DFT results

At the r²SCAN level, an O atom (bonded to 1 In and 2 Ga; 2.67 Å from the defect) at an O vacancy holding one H (charge +1; as H on metal; the missing O was bonded to 2 In and 1 Ga; nearest metals Ga at 1.9 Å, In at 2.1 Å, In at 2.5 Å, Ga at 3.3 Å and In at 3.7 Å) in reduced-density amorphous InGaZnO4 (ρ = 4.75 g cm⁻³) (remark: such values missed their lab check; a learned potential made the glass) shows a C_Q(¹⁷O) of 5.35 MHz and an asymmetry parameter of the nuclear quadrupole interaction of 0.40.
At the GGA-PBEsol level, silicon atoms randomly occupying zirconium lattice sites in ZrN (#225) (Zr-site fraction 24%, overall site fraction 12.0/100) (remark: the lattice partly rebuilt itself on relaxing) shows a g(E_F), electronic density of states per atom at the Fermi level of 0.30 states/(eV atom).
According to optB88-vdW//rev-vdW-DF2, the loss of one Cl atom from adsorbed AlCl2 to the Mo(111) surface, leaving AlCl* and Cl* (remark: the same calculation in rev-vdW-DF2 missed its lab check) has a forward activation barrier from the adsorbed reactant of 0.14 eV.
At the DLPNO-CCSD(T)/CBS//B3LYP-D4 plus ωB97M-V/SMD solvation level, the Si–Br bond-breaking reaction in water between HF and the SiH2(SiH3)–Br cluster model of halogen-etched Si (3 extra explicit H2O, [etchant] = 1 M, associative pathway) (remark: this method missed its lab check; the change with temperature is unreliable; rough, as its top isn't a saddle) shows a log10 of the Eyring rate constant per bond (s⁻¹) at 80 °C and 1 M etchant of 5.8.
At the PBE0-D3(BJ)//ωB97X-D3(BJ) level, the gas-phase dissociation InH3(OH2) → InH2(OH2) + H (remark: not checked against measurements) shows a bond dissociation energy at 0 K of 2.98 eV.
According to PBE0-D3(BJ)//ωB97X-D3(BJ), the gas-phase dissociation AlMe(OEt) → AlMe + OEt (remark: not checked against measurements; a structure keeps a stray imaginary mode) has a bond dissociation energy at 0 K of 3.29 eV.
At the rev-vdW-DF2 with HSE06 band edges level, substitutional Zn on the C site (ZnC) in β-SiC (using elemental reference phases for the atomic chemical potentials) (remark: not converged with the cell's size; not checked against measurements) shows a defect formation energy E^f for a mid-gap Fermi level of 6.50 eV and a thermodynamically stable charge state at E_F = E_VBM + E_g/2 of 1 e.
According to ωB97M-V/C-PCM//B3LYP-D4, the aqueous cleavage of the Ge-Si bond of GeH(GeH3)(SiH3)-SiH3 (a cluster model of SiGe) by HF (3 further explicit waters, etchant at 1 mol/L, direct path with no adduct) (remark: this method missed its lab check; the change with temperature is unreliable; ωB97M-V's barriers for Ge and SiGe are far above those from measured etch rates) has a log10 of the Eyring rate constant per bond (s⁻¹) at 80 °C and 1 M etchant of -16.7.
According to r2SCAN+rVV10, one He atom on free-standing monolayer 1H-MoS2 with one Mo vacancy (in its physisorption well) has a calculated Γ–Γ electronic gap with 80 membrane atoms per supercell of 0.49 eV.
According to r2SCAN+rVV10, isolated Mg atom on a suspended pristine 1T-SnS2 monolayer (at the saddle point for penetration through the sheet) has an out-of-plane distance from the center plane of the sheet of 0.23 Å, a Q_B(Mg) of 1.67 e, a r_min(Mg–S) of 2.41 Å, a r_min(Mg–Sn) of 2.73 Å and a sheet deformation energy of 4.52 eV.
At the r²SCAN level, an Al interstitial (Al(i)) in WO3 (#14) shows a Bader charge on Al for defect charge state q = +3 of 2.60 e.
According to LAK on r2SCAN geometries, S-substituted SnO2 (P42/mnm, O-site dopant fraction x = 3.12%, N_S = 1.7×10²¹ cm⁻³) (periodic array of neutral dopants, at the undoped r2SCAN lattice, site symmetry m, no spin-orbit coupling) (remark: not checked against measurements; another form is close in energy, and other methods may prefer it) has a conduction band velocity renormalization v/v_undoped at the nominal Fermi level for one electron per dopant (corrected for Brillouin-zone folding) of 0.97, a spectral weight of the unfolded conduction band at the level corresponding to one electron per dopant of 95 %, a S-projected weight of the conduction band at the E_F expected for one electron per dopant of 2.0 % and a replaced-atom character of the undoped conduction band at the energy corresponding to a filling of one electron per dopant of 1.4 %.
According to optB88-vdW//r2SCAN+rVV10, bis(tert-butylimido)bis(dimethylamido)molybdenum adsorbed on a full inhibitor layer of aniline (bound by aniline → C6H6N* + ½ H2; 2.0 per nm²), less one molecule per cell, on clean (110) facet of W (A = 1.48 nm² per cell) (remark: not checked against measurements) has a non-dissociative adsorption energy (negative if bound) of -2.26 eV.
According to ωB97X-D3(BJ), the gas-phase reaction Ru(C2H5)Cp(CO) + Si(NH2)4 → RuH(NHSi(NH2)3)(C2H5)Cp(CO) (second reactant: a molecular model of an amino group; surface modeled: silicon nitride) (remark: a species has a lower, rearranged form) has an entropy of reaction at 298 K and 1 bar of -176.3 J/(mol K) and a zero-point vibrational energy contribution to the heat of reaction of 2.2 kJ mol⁻¹.
According to harmonic transition-state theory on r2SCAN+rVV10//rev-vdW-DF2, decomposition of adsorbed CCN to adsorbed CN and adsorbed atomic carbon on Co/Si-terminated CoSi(100) (remark: the same calculation in rev-vdW-DF2 missed its lab check on barriers; the slab's lower magnetic state isn't used) has a log10(k_1/s⁻¹), forward step, T = 200 °C of -6.1, a log10(k_1/s⁻¹), forward step, T = 300 °C of -2.6 and a log10(k_1/s⁻¹), forward step, T = 400 °C of -0.2.
At the r2SCAN + T-matrix and Boltzmann transport level, interstitial Si in wurtzite AlN (P63mc) (charge +4, no free-carrier scattering, 1e20 defects/cm³) (remark: this method missed its lab check on dopants that give free carriers; the defect's scattering is probably a little low; rough, as an atom is too loosely held to be harmonic) shows a mean inverse phonon lifetime at 2 THz from defect-induced force-constant changes alone of 130 ns⁻¹, a mean inverse phonon lifetime at 3 THz from defect-induced force-constant changes alone of 11 ns⁻¹, a mean inverse phonon lifetime at 4 THz from defect-induced force-constant changes alone of 150 ns⁻¹, a mean inverse phonon lifetime at 6 THz from defect-induced force-constant changes alone of 150 ns⁻¹, a mean inverse phonon lifetime at 8 THz from defect-induced force-constant changes alone of 190 ns⁻¹ and a mean inverse phonon lifetime at 12 THz from defect-induced force-constant changes alone of 320 ns⁻¹.
According to rev-vdW-DF2, Zn(C2H5)2 adsorbed on Ir(111) (remark: this method missed its lab check; some starts fell apart, so it may be short-lived) has a ΔE_ads (negative for stable adsorption) of -1.87 eV and a formation energy relative to Zn(s), CH4(g) and H2(g) of 1.87 eV.
At the RPBE//r2SCAN+rVV10 level, the reaction Al* + 3 F* + 2 NH3(g) → Al vacancy + AlF3(NH3)2(g) at a top Al atom (originally bonded to 5 F) on fivefold-coordinated site on the α-AlF3 (01-12) surface (surface area of 1.92 nm² per cell) (remark: not checked against measurements) shows an overall energy of reaction per atom etched of 1.12 eV.
At the r2SCAN with a full core hole level, the O atom (of those within 4 Å) whose 1s level changes most at an O vacancy (charge +2) in a-InGaO (In:Ga = 1:1) (remark: such values missed their lab check; a learned potential made the glass; some sites include a lasting rearrangement of the glass) shows a ⟨E_onset⟩ of the O K edge (mean of 16 sites, σ_abs = 0.25 Mb, broadening 1 eV, aligned to exp. ZnO peak) of 531.97 eV, a lowest site-resolved O K-edge NEXAFS onset (16 sites, threshold of 0.25 Mb, spectra broadened by 1 eV and calibrated to the experimental peak of ZnO) of 531.00 eV, a 16-site maximum of the O K-shell photoabsorption threshold E_th (0.25 Mb crossing, 1 eV smearing, calibrated to the experimental ZnO peak position) of 532.62 eV, a 1σ dispersion in the onset position of the oxygen K absorption edge over 16 sites of 0.45 eV, a mean O K-edge onset energy of the 4 sites coordinated by 2 In and 1 Ga (at a cross section of 0.25 Mb, 1 eV broadening, aligned to the experimental ZnO peak) of 531.67 eV and a mean O K-edge onset energy of the 6 sites coordinated by 1 In and 2 Ga (at a cross section of 0.25 Mb, 1 eV broadening, aligned to the experimental ZnO peak) of 532.24 eV.
At the GGA-PBEsol level, P21/c ZrO2 with 3.12% of the cations replaced by Zn and 3.12% by Mo (fully relaxed Zr30ZnMoO64 supercell, one special quasi-random structure) shows a tr(ε^S)/3 (static, relative) of 21.7, a minimum principal static dielectric constant (clamped, constant strain) of 17.8, an intermediate principal static dielectric constant at constant strain of 22.7 and an ε_max^S (static, largest principal value) of 24.7.
According to r2SCAN+SOC, HfGa (#57) (structure relaxed with r2SCAN, axes chosen so that a > b > c) has a Sharvin conductance per unit area through the (001) plane of 0.338 ×10¹⁵ S/m², a Sharvin conductance per unit area through the (100) plane of 0.108 ×10¹⁵ S/m², a Sharvin conductance per unit area through the (010) plane of 0.243 ×10¹⁵ S/m², a Sharvin conductance per unit area through the (110) plane of 0.202 ×10¹⁵ S/m², a Sharvin conductance per unit area through the (101) plane of 0.305 ×10¹⁵ S/m² and a Sharvin conductance per unit area through the (011) plane of 0.316 ×10¹⁵ S/m².
At the r2SCAN on HSE06 geometries level, a vacancy of Ga in zinc-blende GaAs (F-43m) (charge -2, spin 1/2, about C3v symmetry, nucleus: As with 3 Ga at 2.43 to 2.44 Å, 3.7 Å from the atom with the most spin, mean of 3 alike) (remark: sensitive to the k-mesh) shows an arsenic-75 quadrupolar coupling constant C_Q of -47.2 MHz and a net unpaired spin inside the atomic Voronoi polyhedron of 0.032 electrons.
At the r2SCAN (VASP) level, Si_Ge at the (111) extrinsic stacking fault in Ge (#227) (in the q = 0 charge state) shows a net atomic charge of Si from Bader analysis, site nearest the fault plane of 0.3 e, a distance from Si on the site closest to the fault plane to its nearest Ge neighbor of 2.416 Å, an off-center displacement of Si at the site closest to the fault plane of 0.00 Å, a Bader charge of Si far from the fault of 0.3 e, a smallest silicon–germanium separation well away from the fault of 2.419 Å and a Si off-site displacement (far from the fault plane) of 0.00 Å.
At the r2SCAN-D4//ωB97X-D3(BJ) level, the gas-phase dissociation Ga(iPr) → Ga + iPr (remark: not checked against measurements) shows a bond dissociation energy at 0 K of 2.01 eV.
According to RPBE//rev-vdW-DF2, VCl4 (#14) (remark: open d shells are described poorly without a U; on a k-mesh that can miss the band edges) has a calculated band gap of 0.00 eV.
At the LAK on r2SCAN geometries level, In2O3 (Ia-3) with La on 6.25% of the In sites (1.9×10²¹ cm⁻³) (periodic array of neutral dopants, site beside 6 O, at the undoped r2SCAN lattice, site symmetry 2, no spin-orbit coupling) (remark: not checked against measurements; another form is close in energy, and other methods may prefer it) shows a change in VBM energy due to doping, with the host atom cores as reference of -0.056 eV, a spectral weight retained by the valence band edge of 94 %, a proportion of the VBM wavefunction residing on La of 2.1 %, a host-core-aligned shift of the conduction band minimum (CBM) with doping of 0.234 eV, a conduction-band-edge spectral weight after doping of 89 % and a CBM weight on La of 0.7 %.
According to rev-vdW-DF2, SiCl3OCH3 adsorbed on Si-terminated NbSi2(10-12) has a ZPE change on adsorption of 0.01 eV, a sum of net atomic Bader charges over the adsorbate of -0.05 e, a work function change upon adsorption at one adsorbate per 1.53 nm² of -0.12 eV and a wavenumber of the stiffest harmonic adsorbate mode of 3027 cm^-1.
According to r²SCAN, Ia-3 In2O3 containing 1.9×10²¹ W atoms/cm³ in place of 6.25% of the In atoms (ordered neutral dopants, site CN = 6 (O neighbors), undoped-host lattice (r2SCAN), site sym. 2, w/o SOC) (remark: not checked against measurements; another form is close in energy, and other methods may prefer it) has an E_F − E_CBM of the pure host at equal electron concentration with a homogeneous compensating background charge of 1.702 eV.
At the LDA level, wurtzite Al0.75Sc0.25N containing 16.7 at.% gallium relative to total cations ((0001) thin film under +1% biaxial strain, one quasirandom Al28Sc12Ga8N48 supercell) (remark: not checked against measurements) shows a lattice constant a of 3.239 Å and a c-axis lattice constant of 4.946 Å.
At the GGA-PBEsol level, H atom adsorption on the (111) surface of Cu (#225) (unreconstructed (557) vicinal, 12.4 Å wide terraces bounded by close-packed A steps (square microfacets), H in mid-terrace hcp hollows with 3 bonds to terrace Cu, adsorbates 7.6 Å apart parallel to the steps) (remark: converged only to about 0.04 eV) shows a work function change relative to the clean surface of 0.04 eV.
According to r2SCAN+rVV10, the reaction C3H9OSi* + H2O → C3H10OSi + OH* at a full inhibitor layer of (dimethylamino)trimethylsilane (bound by SiMe3(NMe2) + H* → SiC3H9* + C2H7N; 2.7 per nm²) on amorphous Al2O3 with 7.2 OH per nm² (1.11 nm² cell) (remark: one patch of a glass that a learned potential made; other bonds change too; the slab has a lower form) has a transition-state Bader charge of the reacting Al atom of 2.60 e and a transition-state Bader charge of the reacting H atom of 0.64 e.
At the LAK on r2SCAN geometries level, a Zn atom (bonded to 4 O; 3.58 Å from the defect) at interstitial H (charge -1; as a hydroxyl; nearest metals Ga at 2.5 Å, Ga at 2.6 Å, Ga at 2.6 Å, In at 2.7 Å and Ga at 3.4 Å) in amorphous In-Ga-Zn-O (In:Ga:Zn = 1:2:1) (remark: such values missed their lab check; a learned potential made the glass; metals trap two of the electrons, and in HSE06 such forms are almost never as stable as charge +1; includes a lasting rearrangement of the glass) shows a nuclear quadrupole coupling constant C_Q of ⁶⁷Zn of 18.3 MHz.